Relaxed structures from a DFT study of these cases:
- an O vacancy with added 2 H near the interface of orthorhombic Hf0.5Zr0.5O2(100) on amorphous SiO2
- an O vacancy near the interface of orthorhombic Hf0.5Zr0.5O2(100) on amorphous SiO2

They can include metastable forms and reference structures, such as a clean host or a free molecule. Learned potentials proposed many of the starting structures, and made any amorphous part.

A periodic cell (H2Hf25O173Si37Zr25, charge +2), relaxed in r2SCAN:
262
Lattice="11.3069 0 0 0.0483 11.343 0 0 0 25.8547" pbc="T T T"
O 11.186 10.294 0.028
O 6.731 1.081 0.15
O 2.863 6.018 0.173
O 4.934 7.667 0.225
O 9.305 1.88 0.28
O 0.323 6.773 0.318
O 7.256 8.84 0.275
O 4.873 4.111 0.414
O 2.45 10.926 0.367
Zr 2.449 1.851 0.922
Zr 9.123 4.12 0.917
Hf 1.083 4.96 0.89
Hf 3.558 9.3 1.035
Zr 11.313 8.616 1.156
Zr 4.653 5.852 1.266
Zr 6.841 10.712 1.254
Hf 10.484 0.619 1.419
Hf 5.93 2.779 1.353
Hf 8.25 7.409 1.4
O 8.807 10.733 1.747
O 4.273 1.589 1.778
O 10.927 3.679 1.81
O 6.593 6.216 1.885
O 1.877 8.445 1.89
O 7.714 3.331 2.427
O 2.052 3.434 2.423
O 5.369 10.104 2.437
O 0.962 1.099 2.458
O 9.947 7.936 2.545
O 8.921 5.613 2.568
O 6.513 1.038 2.74
O 3.286 5.612 2.699
O 4.203 7.942 2.671
O 11.068 10.244 2.675
O 0.748 6.112 2.932
O 5.321 4.01 3.029
O 7.521 8.646 3.021
O 3.041 10.723 3.041
O 9.807 1.612 3.113
Zr 4.624 0.525 3.611
Zr 0.292 2.853 3.589
Zr 7.088 5.109 3.62
Zr 2.452 7.345 3.602
Zr 9.294 9.721 3.694
Hf 7.97 1.822 4.006
Hf 3.439 4.074 4.002
Hf 10.354 6.301 3.971
Hf 5.674 8.616 3.975
Hf 1.283 10.891 3.969
O 3.491 1.982 4.452
O 10.351 4.235 4.5
O 1.255 8.797 4.5
O 8.099 11.104 4.545
O 5.904 6.55 4.575
O 0.53 1.286 5.035
O 9.603 8.096 5.031
O 7.331 3.566 5.063
O 2.768 5.823 5.143
O 5.098 10.361 5.071
O 1.69 3.566 5.234
O 8.505 5.832 5.184
O 6.189 1.335 5.33
O 3.957 8.106 5.259
O 10.724 10.386 5.271
O 4.678 4.256 5.716
O 0.19 6.518 5.723
O 2.49 11.073 5.736
O 9.186 2.016 5.767
O 6.959 8.822 5.773
Zr 4.591 6.345 6.229
Zr 0.108 8.631 6.249
Zr 2.328 1.812 6.28
Zr 9.146 4.082 6.253
Zr 6.871 10.947 6.291
Hf 8.188 7.409 6.478
Hf 10.409 0.643 6.593
Hf 3.687 9.698 6.616
Hf 5.882 2.93 6.659
Hf 1.396 5.135 6.658
O 1.97 8.56 7.124
O 4.158 1.737 7.191
O 10.958 3.993 7.174
O 8.693 10.805 7.198
O 0.854 1.149 7.605
O 9.875 7.998 7.635
O 7.688 3.428 7.746
O 3.186 5.66 7.734
O 5.464 10.255 7.747
O 8.739 5.748 7.797
O 11.103 10.239 7.818
O 4.338 7.961 7.874
O 6.568 1.182 7.978
O 2.006 3.408 7.954
O 0.756 6.287 8.338
O 9.798 1.718 8.44
O 7.475 8.415 8.402
O 3.117 10.81 8.402
O 5.252 3.874 8.482
H 5.185 6.582 8.738
Zr 7.038 5.099 8.867
Zr 2.482 7.456 8.869
Zr 9.351 9.827 8.889
Zr 4.774 0.742 8.977
Zr 0.186 2.902 8.961
H 7.812 7.861 9.123
Hf 10.223 6.447 9.173
Hf 1.271 10.859 9.161
Hf 7.972 1.909 9.377
Hf 3.415 4.064 9.382
Hf 5.55 8.895 9.389
O 5.66 6.589 9.6
O 1.185 8.78 9.639
O 10.27 4.392 9.802
O 3.539 2.005 10.048
O 8.304 11.271 9.998
O 0.676 1.248 10.112
O 9.563 8.2 10.207
O 2.699 5.869 10.288
O 7.312 3.695 10.438
O 8.365 6.029 10.361
O 10.745 10.426 10.369
O 5.059 10.581 10.371
O 3.901 8.241 10.518
O 6.218 1.476 10.644
O 1.589 3.583 10.645
O 6.97 8.977 10.898
O 11.278 6.579 11.022
O 4.654 4.369 11.082
O 2.199 10.841 11.144
O 9.192 2.228 11.157
Zr 9.029 4.31 11.504
Zr 4.35 6.44 11.532
Zr 0.174 8.702 11.476
Zr 2.168 1.568 11.558
Hf 9.995 0.428 11.703
Zr 6.741 10.998 11.745
Hf 1.193 5.291 11.883
Hf 8.233 7.601 11.85
Hf 5.881 3.072 12.123
O 6.325 6.492 12.088
O 1.879 8.254 12.272
Hf 3.347 9.627 12.415
O 10.845 4.011 12.523
O 0.253 1.497 12.619
O 8.468 11.142 12.636
O 2.972 5.812 12.894
O 9.889 8.217 12.873
O 3.452 0.832 12.98
O 8.73 5.854 12.972
O 10.985 10.342 12.961
O 6.06 1.291 13.146
O 7.413 3.856 13.228
O 4.57 7.806 13.213
O 5.232 10.374 13.183
O 1.869 3.263 13.287
Si 0.248 2.883 13.435
Si 6.079 7.319 13.547
O 7.276 8.358 13.498
O 4.469 3.374 13.562
Si 4.808 0.499 13.842
O 0.759 5.863 13.803
Si 10.328 9.296 14.041
Si 7.778 5.2 14.151
O 2.674 9.864 14.245
Si 3.126 3.484 14.422
Si 2.229 6.111 14.392
O 6.448 6.082 14.565
O 0.294 8.697 14.814
O 10.993 2.686 14.878
O 9.187 9.617 15.131
O 2.845 4.858 15.213
O 2.512 7.431 15.245
Si 1.843 8.913 15.245
O 4.768 0.679 15.452
O 2.832 2.305 15.487
O 8.658 5.021 15.476
O 0.338 0.283 15.975
Si 11.032 1.756 16.21
Si 4.077 1.827 16.409
O 9.494 7.37 16.438
O 5.005 3.168 16.547
O 9.479 1.56 16.596
Si 9.179 8.956 16.637
Si 9.388 5.785 16.731
O 1.74 9.534 16.745
O 10.779 5.011 17.029
Si 0.511 10.504 17.171
O 0.521 2.633 17.307
O 7.463 3.072 17.291
O 7.749 9.152 17.416
O 10.413 9.696 17.402
Si 8.661 2.167 17.85
Si 6.013 3.587 17.753
O 3.653 1.382 17.906
Si 11.055 3.814 18.111
O 6.075 5.162 18.15
O 8.61 5.577 18.11
O 0.776 0.009 18.51
O 8.041 0.937 18.676
O 9.7 3.099 18.685
Si 7.049 8.919 18.896
O 5.55 2.744 19.049
Si 7.314 5.814 19.013
O 5.438 9.067 19.183
O 0.636 4.338 19.323
O 7.289 7.385 19.297
Si 4.249 1.842 19.367
O 1.252 6.911 19.683
O 7.776 9.953 19.901
Si 8.416 0.064 19.978
Si 0.285 10.958 19.985
O 0.532 9.382 20.079
O 10.04 11.261 20.106
O 4.727 0.536 20.161
O 3.283 2.656 20.398
O 7.463 5.062 20.428
Si 1.141 5.441 20.358
O 3.066 8.739 20.411
Si 1.533 8.243 20.568
Si 4.672 8.796 20.61
O 2.611 5.103 20.906
O 0.975 0.451 21.133
O 5.066 4.384 21.182
O 7.936 0.886 21.257
Si 3.559 3.92 21.41
O 5.174 7.44 21.35
Si 4.689 0.154 21.738
Si 6.566 4.618 21.694
O 0.171 5.521 21.661
O 5.056 9.925 21.715
O 1.077 7.941 22.102
O 7.184 3.255 22.278
O 3.255 0.416 22.375
Si 7.215 1.66 22.433
Si 1.685 0.656 22.548
O 5.733 1.04 22.597
O 6.481 5.764 22.844
Si 0.446 6.623 22.819
Si 5.457 7.02 22.889
O 3.379 3.69 23.015
O 1.396 2.134 23.149
O 4.08 6.693 23.667
O 10.391 6.787 23.674
O 1.222 10.925 23.666
O 8.1 1.402 23.776
O 6.177 8.213 23.751
O 1.593 6.204 23.874
Si 2.52 2.855 24.101
Si 2.809 6.946 24.661
O 3.327 1.746 24.952
O 2.631 8.474 25.178
Si 5.887 8.682 25.246
Si 1.144 11.114 25.247
Si 7.933 1.91 25.267
Si 10.178 6.458 25.253
O 1.88 3.589 25.462
O 10.674 4.796 25.493
O 7.442 3.413 25.64
O 5.215 10.11 25.639
O 0.607 1.24 25.786
O 8.636 5.914 25.82
O 9.683 8.008 25.852

A periodic cell (H2Hf25O173Si37Zr25, charge +2), relaxed in r2SCAN:
262
Lattice="11.3069 0 0 0.0483 11.343 0 0 0 25.8547" pbc="T T T"
O 11.187 10.289 0.017
O 6.726 1.078 0.144
O 2.859 6.014 0.178
O 4.926 7.666 0.227
O 9.301 1.874 0.277
O 0.318 6.761 0.321
O 7.251 8.83 0.277
O 4.867 4.107 0.432
O 2.449 10.922 0.366
Zr 2.448 1.849 0.922
Zr 9.12 4.112 0.914
Hf 1.079 4.95 0.889
Hf 3.553 9.299 1.046
Zr 11.32 8.61 1.146
Zr 6.836 10.707 1.246
Zr 4.645 5.855 1.271
Hf 10.487 0.612 1.408
Hf 5.93 2.771 1.356
Hf 8.252 7.4 1.398
O 8.805 10.723 1.739
O 4.273 1.576 1.772
O 10.926 3.671 1.806
O 6.586 6.209 1.888
O 1.876 8.429 1.896
O 7.714 3.321 2.423
O 2.057 3.432 2.431
O 5.372 10.087 2.431
O 0.961 1.095 2.45
O 9.955 7.923 2.537
O 8.915 5.606 2.567
O 6.512 1.026 2.732
O 3.297 5.601 2.717
O 4.199 7.93 2.673
O 11.068 10.237 2.661
O 0.753 6.09 2.939
O 7.524 8.623 3.026
O 3.04 10.71 3.022
O 9.809 1.6 3.107
O 5.324 3.985 3.056
Zr 4.62 0.509 3.598
Zr 0.293 2.854 3.589
Zr 7.077 5.107 3.623
Zr 2.456 7.329 3.616
Zr 9.293 9.709 3.68
Hf 7.979 1.807 3.988
Hf 3.449 4.069 4.026
Hf 10.354 6.279 3.967
Hf 5.672 8.589 3.975
Hf 1.28 10.884 3.956
O 3.497 1.974 4.449
O 10.341 4.222 4.502
O 1.262 8.794 4.494
O 8.098 11.087 4.533
O 5.889 6.525 4.588
O 0.521 1.28 5.022
O 9.603 8.084 5.02
O 7.32 3.549 5.053
O 5.094 10.344 5.055
O 1.69 3.555 5.238
O 2.783 5.813 5.169
O 8.501 5.817 5.191
O 6.192 1.311 5.31
O 3.963 8.086 5.262
O 10.722 10.379 5.256
O 0.192 6.514 5.716
O 2.481 11.068 5.719
O 9.165 2.009 5.766
O 4.669 4.231 5.788
O 6.955 8.804 5.775
Zr 0.107 8.629 6.241
Zr 2.33 1.793 6.276
Zr 9.108 4.077 6.276
Zr 4.603 6.345 6.305
Zr 6.864 10.915 6.285
Hf 8.206 7.406 6.472
Hf 10.402 0.635 6.566
Hf 5.912 2.873 6.608
Hf 1.383 5.128 6.65
Hf 3.68 9.68 6.598
O 1.95 8.55 7.117
O 4.159 1.717 7.172
O 10.932 3.999 7.164
O 8.686 10.795 7.18
O 0.835 1.145 7.591
O 9.891 8.005 7.63
O 5.457 10.215 7.723
O 7.631 3.453 7.753
O 3.181 5.617 7.771
O 8.736 5.776 7.815
O 4.29 7.966 7.846
O 11.093 10.249 7.811
O 6.543 1.176 7.97
O 1.961 3.396 7.95
O 0.761 6.272 8.34
O 9.77 1.725 8.418
O 7.501 8.394 8.401
O 3.094 10.8 8.378
O 5.223 3.797 8.572
Zr 0.132 2.894 8.945
Zr 6.991 5.293 8.905
Zr 2.486 7.457 8.868
Zr 9.345 9.846 8.884
Zr 4.74 0.671 8.963
Hf 10.232 6.462 9.175
H 7.881 7.908 9.151
Hf 1.256 10.869 9.152
H 5.566 3.312 9.343
Hf 7.954 1.944 9.356
Hf 3.232 4.101 9.43
Hf 5.555 8.762 9.355
O 5.675 6.615 9.646
O 1.181 8.79 9.634
O 10.258 4.397 9.794
O 3.495 1.991 9.997
O 8.282 11.293 9.972
O 0.653 1.256 10.104
O 9.561 8.224 10.201
O 2.656 5.893 10.318
O 5.074 10.518 10.329
O 7.269 3.748 10.402
O 8.4 6.057 10.386
O 10.735 10.448 10.364
O 3.871 8.23 10.522
O 6.168 1.51 10.607
O 1.566 3.607 10.64
O 6.977 8.964 10.906
O 4.615 4.318 11.05
O 11.262 6.598 11.028
O 9.157 2.248 11.142
O 2.219 10.849 11.139
Zr 2.171 1.563 11.547
Zr 9.017 4.331 11.499
Zr 4.429 6.422 11.468
Zr 0.157 8.72 11.467
Hf 9.984 0.451 11.697
Zr 6.726 10.995 11.693
Hf 1.192 5.343 11.915
Hf 8.236 7.616 11.876
O 6.364 6.427 12.15
Hf 5.88 3.09 12.17
O 1.847 8.252 12.276
Hf 3.362 9.569 12.36
O 10.846 4.041 12.521
O 0.252 1.528 12.606
O 8.452 11.136 12.599
O 3.003 5.838 12.878
O 9.896 8.236 12.883
O 3.475 0.956 12.971
O 8.757 5.86 12.992
O 10.976 10.372 12.954
O 6.077 1.299 13.134
O 5.203 10.403 13.135
O 7.436 3.863 13.24
O 4.599 7.803 13.168
O 1.877 3.307 13.28
Si 0.258 2.912 13.426
O 7.271 8.35 13.52
O 4.501 3.44 13.593
Si 6.088 7.295 13.571
Si 4.805 0.519 13.819
O 0.788 5.91 13.819
Si 10.342 9.319 14.043
Si 7.803 5.207 14.171
O 2.697 9.893 14.192
Si 3.133 3.524 14.422
Si 2.275 6.152 14.376
O 6.473 6.082 14.615
O 0.32 8.735 14.806
O 11.013 2.708 14.873
O 9.201 9.626 15.137
O 2.862 4.898 15.216
O 2.557 7.478 15.22
Si 1.876 8.955 15.214
O 4.768 0.697 15.431
O 2.842 2.34 15.481
O 8.689 5.019 15.49
O 0.348 0.3 15.965
Si 11.045 1.773 16.2
Si 4.087 1.846 16.397
O 9.518 7.375 16.444
O 5.022 3.18 16.547
O 9.49 1.579 16.582
Si 9.204 8.962 16.642
Si 9.41 5.791 16.744
O 1.781 9.575 16.716
O 10.802 5.02 17.047
Si 0.538 10.519 17.157
O 0.535 2.638 17.304
O 7.476 3.083 17.294
O 7.778 9.156 17.428
O 10.448 9.7 17.394
Si 8.674 2.173 17.843
Si 6.026 3.595 17.758
O 3.661 1.395 17.892
Si 11.071 3.813 18.117
O 8.627 5.584 18.121
O 6.091 5.168 18.162
O 0.8 0.013 18.504
O 8.058 0.936 18.66
O 9.715 3.098 18.686
Si 7.066 8.922 18.903
O 5.561 2.744 19.048
Si 7.332 5.819 19.024
O 5.45 9.058 19.18
O 0.654 4.322 19.335
O 7.312 7.391 19.312
Si 4.255 1.844 19.357
O 1.255 6.902 19.683
O 7.774 9.968 19.91
Si 8.43 0.072 19.97
Si 0.3 10.956 19.974
O 4.724 0.531 20.145
O 0.546 9.38 20.069
O 10.053 11.254 20.089
O 3.292 2.659 20.392
O 7.477 5.067 20.44
Si 1.15 5.435 20.364
O 3.074 8.726 20.403
Si 1.539 8.236 20.564
Si 4.678 8.789 20.603
O 2.62 5.104 20.917
O 0.983 0.449 21.128
O 7.965 0.911 21.244
O 5.076 4.384 21.18
Si 3.57 3.918 21.41
O 5.179 7.435 21.351
Si 4.694 0.151 21.723
Si 6.573 4.621 21.7
O 0.175 5.516 21.663
O 5.058 9.922 21.705
O 1.078 7.937 22.098
O 7.189 3.259 22.288
O 3.265 0.42 22.369
Si 7.227 1.662 22.425
Si 1.695 0.655 22.541
O 5.748 1.034 22.573
Si 0.447 6.62 22.818
O 6.478 5.763 22.853
Si 5.454 7.019 22.891
O 3.392 3.682 23.015
O 1.403 2.132 23.143
O 4.076 6.696 23.67
O 10.391 6.783 23.672
O 1.232 10.923 23.659
O 8.102 1.395 23.773
O 6.173 8.213 23.752
O 1.591 6.202 23.877
Si 2.526 2.85 24.099
Si 2.804 6.946 24.665
O 3.329 1.741 24.952
O 2.619 8.472 25.185
Si 5.881 8.678 25.248
Si 1.148 11.11 25.239
Si 7.929 1.905 25.262
Si 10.176 6.45 25.25
O 1.883 3.585 25.458
O 10.671 4.787 25.488
O 7.438 3.408 25.638
O 5.212 10.107 25.638
O 0.608 1.237 25.778
O 8.634 5.906 25.818
O 9.682 8.001 25.847

A periodic cell (H2Hf25O173Si37Zr25, charge +2), relaxed in r2SCAN:
262
Lattice="11.3069 0 0 0.0483 11.343 0 0 0 25.8547" pbc="T T T"
O 11.166 10.285 0.018
O 2.866 6.021 0.124
O 6.696 1.102 0.186
O 4.929 7.692 0.209
O 9.275 1.897 0.288
O 0.325 6.775 0.308
O 7.25 8.855 0.253
O 2.426 10.925 0.347
O 4.847 4.124 0.499
Zr 2.419 1.829 0.912
Zr 9.116 4.127 0.911
Hf 1.088 4.976 0.904
Hf 3.539 9.305 1.024
Zr 11.308 8.612 1.156
Zr 4.62 5.905 1.269
Zr 6.817 10.708 1.256
Hf 10.456 0.612 1.402
Hf 5.908 2.782 1.402
Hf 8.241 7.418 1.374
O 8.784 10.738 1.732
O 4.236 1.604 1.793
O 10.911 3.684 1.808
O 6.582 6.219 1.884
O 1.871 8.432 1.882
O 0.919 1.091 2.447
O 2.001 3.401 2.444
O 5.323 10.071 2.4
O 7.686 3.343 2.46
O 8.923 5.625 2.55
O 9.931 7.932 2.538
O 3.173 5.584 2.611
O 4.179 7.88 2.652
O 11.043 10.237 2.661
O 6.468 1.03 2.768
O 0.714 6.114 2.942
O 7.5 8.645 2.986
O 3.002 10.719 3.001
O 9.772 1.61 3.107
O 5.282 4.023 3.149
Zr 4.566 0.492 3.607
Zr 0.213 2.841 3.605
Zr 7.125 5.148 3.609
Zr 2.423 7.329 3.618
Zr 9.284 9.701 3.692
Hf 3.314 4.057 3.922
Hf 5.654 8.577 3.943
Hf 7.947 1.804 4.021
Hf 10.326 6.312 3.996
Hf 1.244 10.895 3.96
O 3.492 1.99 4.458
O 10.302 4.24 4.503
O 1.252 8.802 4.485
O 8.1 11.085 4.519
O 5.839 6.489 4.572
O 0.503 1.286 5.031
O 9.592 8.098 5.049
O 5.078 10.329 5.017
O 7.253 3.566 5.095
H 5.383 4.21 5.053
O 2.828 5.779 5.132
O 1.665 3.559 5.233
O 8.475 5.84 5.2
O 3.935 8.104 5.244
O 10.726 10.388 5.258
O 6.225 1.258 5.37
O 0.223 6.522 5.701
O 6.934 8.777 5.684
O 2.487 11.091 5.697
O 9.152 2.028 5.768
O 4.734 4.191 5.786
Zr 2.319 1.798 6.285
Zr 9.101 4.099 6.291
Zr 4.588 6.439 6.329
Zr 0.099 8.643 6.262
Zr 6.876 10.82 6.287
Hf 10.375 0.631 6.599
Hf 8.173 7.445 6.573
Hf 3.657 9.701 6.599
Hf 5.986 2.728 6.73
Hf 1.384 5.138 6.66
O 1.955 8.546 7.12
O 4.158 1.739 7.188
O 10.936 4.01 7.159
O 8.692 10.819 7.165
O 0.83 1.132 7.597
O 9.937 7.959 7.643
O 3.215 5.605 7.737
O 5.409 10.234 7.668
O 7.658 3.433 7.792
O 8.759 5.752 7.818
O 4.313 7.972 7.83
O 11.05 10.229 7.825
O 1.966 3.395 7.943
O 6.538 1.157 8.031
O 7.538 8.536 8.305
O 9.771 1.737 8.423
O 0.793 6.256 8.351
O 3.06 10.81 8.373
O 5.248 3.806 8.583
Zr 7.035 5.301 8.935
Zr 2.519 7.465 8.893
Zr 9.238 9.75 8.899
Zr 4.714 0.624 8.997
Zr 0.138 2.888 8.953
Hf 10.244 6.446 9.188
Hf 1.211 10.855 9.156
Hf 5.729 8.707 9.287
Hf 7.975 1.929 9.413
H 5.584 3.355 9.379
Hf 3.249 4.08 9.436
O 5.701 6.601 9.637
O 1.211 8.783 9.64
O 10.271 4.368 9.801
O 3.494 1.978 9.991
O 8.287 11.288 9.975
O 0.625 1.24 10.124
O 9.628 8.179 10.231
O 2.684 5.876 10.307
O 5.157 10.462 10.272
O 7.278 3.737 10.429
O 8.437 6.018 10.403
O 10.722 10.408 10.373
O 3.914 8.206 10.512
O 1.582 3.591 10.641
O 6.166 1.494 10.652
O 7.049 8.973 10.912
O 11.296 6.563 11.03
O 4.625 4.296 11.055
O 2.259 10.849 11.136
O 9.172 2.23 11.165
Zr 9.035 4.314 11.526
Zr 4.448 6.417 11.466
Zr 0.154 8.694 11.466
Zr 2.18 1.55 11.556
Hf 10.021 0.429 11.703
Zr 6.747 10.98 11.707
Hf 1.222 5.327 11.928
Hf 8.262 7.602 11.851
O 6.387 6.427 12.137
Hf 5.889 3.073 12.199
O 1.861 8.216 12.264
Hf 3.375 9.517 12.331
O 10.869 4.03 12.528
O 0.279 1.516 12.63
O 8.477 11.129 12.6
O 3.03 5.833 12.886
O 9.911 8.219 12.891
O 3.501 1.024 12.975
O 8.776 5.85 13.002
O 11.002 10.354 12.958
O 5.182 10.413 13.107
O 6.103 1.292 13.18
O 4.623 7.796 13.165
O 1.891 3.319 13.294
O 7.456 3.854 13.254
Si 0.277 2.906 13.44
O 7.293 8.352 13.507
O 4.528 3.464 13.621
Si 6.116 7.294 13.561
Si 4.806 0.52 13.823
O 0.81 5.911 13.825
Si 10.358 9.306 14.045
Si 7.819 5.203 14.177
O 2.705 9.89 14.161
Si 3.15 3.534 14.435
Si 2.297 6.157 14.381
O 6.49 6.083 14.608
O 0.335 8.726 14.815
O 11.006 2.713 14.879
O 9.218 9.628 15.135
O 2.877 4.907 15.231
O 2.581 7.488 15.218
Si 1.894 8.963 15.202
O 4.751 0.676 15.439
O 2.848 2.348 15.489
O 8.698 5.017 15.502
O 0.352 0.308 15.956
Si 11.046 1.777 16.206
Si 4.088 1.838 16.401
O 9.523 7.38 16.448
O 5.04 3.162 16.547
O 9.498 1.577 16.608
Si 9.218 8.969 16.641
Si 9.419 5.796 16.749
O 1.804 9.595 16.701
O 10.813 5.032 17.054
Si 0.552 10.527 17.146
O 0.544 2.645 17.304
O 7.487 3.088 17.317
O 7.793 9.176 17.426
O 10.466 9.702 17.391
Si 6.029 3.593 17.762
O 3.652 1.405 17.899
Si 8.687 2.183 17.868
Si 11.087 3.822 18.118
O 8.633 5.59 18.125
O 6.09 5.17 18.153
O 0.806 0.03 18.491
O 8.061 0.959 18.699
O 9.734 3.111 18.699
Si 7.076 8.936 18.895
Si 7.329 5.827 19.013
O 5.551 2.755 19.057
O 5.462 9.089 19.173
O 0.684 4.334 19.326
O 7.303 7.4 19.292
Si 4.243 1.858 19.362
O 1.284 6.918 19.673
O 7.795 9.967 19.912
Si 8.441 0.074 19.991
O 0.561 9.396 20.048
Si 0.312 10.972 19.962
O 4.701 0.54 20.149
O 10.067 11.268 20.097
O 3.285 2.672 20.406
O 7.469 5.079 20.432
Si 1.162 5.452 20.355
O 3.086 8.75 20.411
Si 1.551 8.255 20.554
Si 4.693 8.812 20.596
O 2.622 5.12 20.936
O 1.001 0.464 21.114
O 5.076 4.384 21.199
O 7.974 0.884 21.285
O 5.201 7.453 21.329
Si 3.567 3.929 21.424
O 0.164 5.542 21.635
Si 4.686 0.164 21.727
Si 6.579 4.629 21.697
O 5.074 9.939 21.706
O 1.067 7.961 22.083
O 7.209 3.268 22.277
O 3.26 0.411 22.39
Si 7.221 1.672 22.433
Si 1.69 0.661 22.539
O 5.73 1.069 22.567
O 6.487 5.777 22.846
Si 0.436 6.64 22.796
Si 5.465 7.035 22.87
O 3.384 3.695 23.031
O 1.399 2.137 23.148
O 4.078 6.72 23.635
O 1.201 10.928 23.646
O 10.387 6.79 23.663
O 6.179 8.231 23.734
O 8.063 1.409 23.803
O 1.587 6.217 23.843
Si 2.515 2.859 24.108
Si 2.803 6.96 24.625
O 3.318 1.746 24.957
Si 10.178 6.455 25.242
O 2.623 8.484 25.159
Si 5.88 8.706 25.224
Si 1.116 11.108 25.226
Si 7.892 1.926 25.288
O 1.871 3.584 25.478
O 10.672 4.799 25.497
O 5.207 10.131 25.619
O 7.405 3.427 25.67
O 0.577 1.234 25.766
O 8.629 5.915 25.801
O 9.683 8.005 25.842
